Formula & Symmetry & System & Method & E$_{form}$ [eV] \\
\hline
CoCaSi & P4/nmm & neutral Co-site vacancy, Co-rich & r2SCAN+rVV10 & 1.58 \\